Computed values

PbLa3BiO4(SO4)S2 (Cc) by r²SCAN with spin-orbit coupling -> valence-band-edge spin splitting calculated with r²SCAN 35 meV, conduction-band-edge spin splitting calculated with r²SCAN 473 meV, coefficient of the k-linear term in the conduction-band-edge spin splitting calculated with r2SCAN 3.79 eV Å, proportion of Rashba-type spin texture at the CB edge calculated with r²SCAN 50 %, proportion of conduction band edge spin polarization along one axis, r2SCAN meta-GGA 95 %